Calculated properties

Ag3NbTe2S2 (space group Cmm2)
functional: r²SCAN+rVV10
electron density of states mass: 1.3 m_e
effective density of conduction states at 300 K: 3.7e+19 per cm³
distance to the next conduction band: 0.36 eV
hole mass: 0.56 m_e
hole density of states mass: 0.60 m_e
effective density of valence states at 300 K: 1.2e+19 per cm³

PtH14C10O4 (space group P-1)
functional: r²SCAN+rVV10
electron density of states mass: 5.4 m_e
effective density of conduction states at 300 K: 3.2e+20 per cm³
distance to the next conduction band: 0.26 eV
hole mass: 2.6 m_e
hole density of states mass: 5.9 m_e
effective density of valence states at 300 K: 3.6e+20 per cm³

NaTi2O2(AsO4) (space group C2/c)
functional: r2SCAN
electron density of states mass: 9.8 m_e
effective density of conduction states at 300 K: 7.7e+20 per cm³
distance to the next conduction band: 0.08 eV
hole mass: 2.6 m_e
hole density of states mass: 2.7 m_e
effective density of valence states at 300 K: 1.1e+20 per cm³

Tl3MoF7 (space group Cm)
functional: r²SCAN+U
electron density of states mass: 0.97 m_e
effective density of conduction states at 300 K: 2.4e+19 per cm³
distance to the next conduction band of its spin: 1.03 eV
distance to the conduction bottom of the other spin: 0.29 eV
hole mass: 2.8 m_e
hole density of states mass: 1.9 m_e

Na3NiH5 (space group Cmcm)
functional: r2SCAN
electron density of states mass: 0.59 m_e
effective density of conduction states at 300 K: 1.1e+19 per cm³
distance to the next conduction band: 1.31 eV
hole mass: 2.3 m_e
hole density of states mass: 3.1 m_e
effective density of valence states at 300 K: 1.4e+20 per cm³

C7H5BrO2 (space group P2_1/c)
functional: r²SCAN+rVV10
electron density of states mass: 9.3 m_e
effective density of conduction states at 300 K: 7.1e+20 per cm³
distance to the next conduction band: 0.00 eV
hole mass: 7.2 m_e
hole density of states mass: 8.5 m_e
effective density of valence states at 300 K: 6.3e+20 per cm³

BaUO4 (space group Pbcm)
functional: r2SCAN
electron density of states mass: 24 m_e
effective density of conduction states at 300 K: 3e+21 per cm³
distance to the next conduction band: 0.00 eV
hole mass: 2.7 m_e
hole density of states mass: 3.5 m_e
effective density of valence states at 300 K: 1.7e+20 per cm³

BaTe4O9 (space group C2/c)
functional: r2SCAN
electron density of states mass: 2.0 m_e
effective density of conduction states at 300 K: 7.1e+19 per cm³
distance to the next conduction band: 0.00 eV
hole mass: 2.9 m_e
hole density of states mass: 3.8 m_e
effective density of valence states at 300 K: 1.9e+20 per cm³

BaSrPtO3 (space group C2/m)
functional: r2SCAN
electron density of states mass: 2.2 m_e
effective density of conduction states at 300 K: 8.1e+19 per cm³
distance to the next conduction band: 0.07 eV
hole mass: 2.0 m_e
hole density of states mass: 3.9 m_e
effective density of valence states at 300 K: 2e+20 per cm³

Rb2MnSnS4 (space group I-4)
functional: r²SCAN+rVV10
electron density of states mass: 2.5 m_e
effective density of conduction states at 300 K: 9.9e+19 per cm³
distance to the next conduction band of its spin: 0.16 eV
hole mass: 13 m_e
hole density of states mass: 10 m_e
effective density of valence states at 300 K: 8.1e+20 per cm³

RbLi6SbO6 (space group R-3m)
functional: r2SCAN
electron density of states mass: 0.51 m_e
effective density of conduction states at 300 K: 9e+18 per cm³
distance to the next conduction band: 3.33 eV
hole mass: 1.8 m_e
hole density of states mass: 2.0 m_e
effective density of valence states at 300 K: 7e+19 per cm³

CsVO2(SeO3) (space group P2_1)
functional: r2SCAN
electron density of states mass: 9.8 m_e
effective density of conduction states at 300 K: 7.6e+20 per cm³
distance to the next conduction band: 0.00 eV
hole mass: 21 m_e
hole density of states mass: 10 m_e
effective density of valence states at 300 K: 8.1e+20 per cm³

Rb3InO3 (space group C2/m)
functional: r2SCAN
electron density of states mass: 0.42 m_e
effective density of conduction states at 300 K: 6.8e+18 per cm³
distance to the next conduction band: 2.48 eV
hole mass: 19 m_e
hole density of states mass: 15 m_e
effective density of valence states at 300 K: 1.4e+21 per cm³

CuC10N2H8I2Cl2 (space group P-1)
functional: r²SCAN+rVV10
electron density of states mass: 19 m_e
effective density of conduction states at 300 K: 2.1e+21 per cm³
distance to the next conduction band of its spin: 1.43 eV
hole density of states mass: 15 m_e
effective density of valence states at 300 K: 1.5e+21 per cm³
distance to the next valence band of its spin: 0.20 eV

Ca6AsP2I3 (space group C2/m)
functional: r²SCAN+rVV10
electron density of states mass: 1.1 m_e
effective density of conduction states at 300 K: 3e+19 per cm³
distance to the next conduction band: 0.49 eV
hole mass: 1.9 m_e
hole density of states mass: 2.7 m_e
effective density of valence states at 300 K: 1.1e+20 per cm³

Cs2RbTaTe4 (space group I-42m)
functional: r²SCAN+rVV10
electron density of states mass: 0.90 m_e
effective density of conduction states at 300 K: 2.1e+19 per cm³
distance to the next conduction band: 0.05 eV
hole mass: 1.1 m_e
hole density of states mass: 1.8 m_e
effective density of valence states at 300 K: 6.1e+19 per cm³

CaCeN2 (space group R-3m)
functional: r2SCAN
electron density of states mass: 11 m_e
effective density of conduction states at 300 K: 9.3e+20 per cm³
distance to the next conduction band: 0.28 eV
hole mass: 1.6 m_e
hole density of states mass: 4.4 m_e
effective density of valence states at 300 K: 2.3e+20 per cm³

C5H5N5 (space group P2_1/c)
functional: r²SCAN+rVV10
electron density of states mass: 5.3 m_e
effective density of conduction states at 300 K: 3e+20 per cm³
distance to the next conduction band: 0.00 eV
hole mass: 5.1 m_e
hole density of states mass: 5.2 m_e
effective density of valence states at 300 K: 3e+20 per cm³

Bi3TeBr7 (space group P3m1)
functional: r²SCAN+rVV10
electron density of states mass: 0.52 m_e
effective density of conduction states at 300 K: 9.5e+18 per cm³
distance to the next conduction band: 0.48 eV
hole mass: 2.9 m_e
hole density of states mass: 3.7 m_e
effective density of valence states at 300 K: 1.8e+20 per cm³

Cs4EuMg3F12 (space group R-3m)
functional: r2SCAN
electron density of states mass: 0.29 m_e
effective density of conduction states at 300 K: 4e+18 per cm³
distance to the next conduction band of its spin: 1.20 eV
distance to the conduction bottom of the other spin: 0.11 eV
hole density of states mass: 40 m_e
effective density of valence states at 300 K: 6.4e+21 per cm³

Y2SiBr2 (space group R-3m)
functional: r²SCAN+rVV10
electron density of states mass: 2.7 m_e
effective density of conduction states at 300 K: 1.1e+20 per cm³
distance to the next conduction band: 2.37 eV
hole mass: 1.0 m_e
hole density of states mass: 2.4 m_e
effective density of valence states at 300 K: 9.3e+19 per cm³

BaCu2P2S6 (space group P-1)
functional: r2SCAN
electron density of states mass: 1.6 m_e
effective density of conduction states at 300 K: 5.3e+19 per cm³
distance to the next conduction band: 0.48 eV
hole mass: 2.1 m_e
hole density of states mass: 2.7 m_e
effective density of valence states at 300 K: 1.1e+20 per cm³

Mn13Cr3O32 (space group C2/m)
functional: r²SCAN+U
electron density of states mass: 5.0 m_e
effective density of conduction states at 300 K: 2.8e+20 per cm³
distance to the next conduction band of its spin: 0.02 eV
distance to the conduction bottom of the other spin: 1.27 eV
hole mass: 6.1 m_e
hole density of states mass: 4.1 m_e

Rb3AsSe4 (space group Pnma)
functional: r²SCAN+rVV10
electron density of states mass: 0.78 m_e
effective density of conduction states at 300 K: 1.7e+19 per cm³
distance to the next conduction band: 0.16 eV
hole mass: 3.7 m_e
hole density of states mass: 3.3 m_e
effective density of valence states at 300 K: 1.5e+20 per cm³

Cs3VF6 (space group P2_1/c)
functional: r²SCAN+U
electron density of states mass: 16 m_e
effective density of conduction states at 300 K: 1.7e+21 per cm³
distance to the next conduction band of its spin: 0.00 eV
distance to the conduction bottom of the other spin: 1.22 eV
hole density of states mass: 27 m_e
effective density of valence states at 300 K: 3.6e+21 per cm³

Li3AgCl4 (space group Pmn21)
functional: r2SCAN
electron density of states mass: 0.51 m_e
effective density of conduction states at 300 K: 9.2e+18 per cm³
distance to the next conduction band: 1.27 eV
hole mass: 4.4 m_e
hole density of states mass: 17 m_e
effective density of valence states at 300 K: 1.8e+21 per cm³

KLi2BN2 (space group I4/mmm)
functional: r2SCAN
electron density of states mass: 0.54 m_e
effective density of conduction states at 300 K: 9.9e+18 per cm³
distance to the next conduction band: 0.63 eV
hole mass: 1.3 m_e
hole density of states mass: 3.0 m_e
effective density of valence states at 300 K: 1.3e+20 per cm³

Ca2BrCl3 (space group R-3m)
functional: r²SCAN+rVV10
electron density of states mass: 0.82 m_e
effective density of conduction states at 300 K: 1.9e+19 per cm³
distance to the next conduction band: 0.15 eV
hole mass: 1.4 m_e
hole density of states mass: 1.6 m_e
effective density of valence states at 300 K: 5e+19 per cm³

FrPuF6 (space group R-3)
functional: r2SCAN
electron density of states mass: 34 m_e
effective density of conduction states at 300 K: 5e+21 per cm³
distance to the next conduction band of its spin: 0.71 eV
distance to the conduction bottom of the other spin: 0.33 eV
hole density of states mass: 40 m_e
effective density of valence states at 300 K: 6.4e+21 per cm³

Tl3Tm3US8 (space group R-3m)
functional: r²SCAN+rVV10
electron density of states mass: 5.5 m_e
effective density of conduction states at 300 K: 3.3e+20 per cm³
distance to the next conduction band of its spin: 0.26 eV
hole mass: 6.2 m_e
hole density of states mass: 4.8 m_e
effective density of valence states at 300 K: 2.6e+20 per cm³

RbCuCdSe2 (space group Cmme)
functional: r²SCAN+rVV10
electron density of states mass: 0.29 m_e
effective density of conduction states at 300 K: 4e+18 per cm³
distance to the next conduction band: 0.48 eV
hole mass: 1.3 m_e
hole density of states mass: 1.3 m_e
effective density of valence states at 300 K: 3.6e+19 per cm³

C15H10N2S (space group P-1)
functional: r²SCAN+rVV10
electron density of states mass: 2.8 m_e
effective density of conduction states at 300 K: 1.2e+20 per cm³
distance to the next conduction band: 0.08 eV
hole mass: 14 m_e
hole density of states mass: 7.4 m_e
effective density of valence states at 300 K: 5e+20 per cm³